First-principles data

Crystal, Space group, Theory, Remark, Result
Ir(111) on a cubic ZrO2(111) substrate, -, r2SCAN+rVV10, -, smallest cross-interface atomic separation 2.10 Å; interface dipole potential 0.573 eV
KMgF3(100) on a monoclinic Al2O3(100) substrate, -, r2SCAN+rVV10, -, work of separation 1.54 J/m2; smallest cross-interface atomic separation 1.96 Å; interface dipole potential -1.06 eV
ZnSe0.25Te0.75/MgS on ZnSe0.79Te0.21(110), -, HSE06 + SOC, -, E_c(MgS) - E_c(ZnSe0.25Te0.75) -0.0426 eV; E_v(ZnSe0.25Te0.75) - E_v(MgS) 2.56 eV; calculated band gap E_g of ZnSe0.25Te0.75 1.83 eV; calculated band gap E_g of MgS 4.34 eV
WB2(0001) on a 4H SiC(0001)A substrate, -, r2SCAN+rVV10, -, smallest cross-interface atomic separation 2.26 Å
YZrTe2, #164, r2SCAN+rVV10, the crystal is unstable, energy released on reaction with solid magnesium 1.92 eV per Mg atom
F-43m CdSe(110) on P21/c As2Se3(010), -, r2SCAN+rVV10, -, work of separation 0.330 J/m2; smallest cross-interface atomic separation 3.16 Å; interface dipole potential 0.412 eV
BaF2(111) on an AlGaN2(100) [wurtzite (11-20)] substrate, -, r2SCAN+rVV10, -, work of separation 1.50 J/m2; smallest cross-interface atomic separation 1.79 Å; interface dipole potential -2.27 eV
Ta2N(10-10) on a CdF2(110) substrate, -, r2SCAN+rVV10, this method failed a lab check: work of separation, work of separation 2.65 J/m2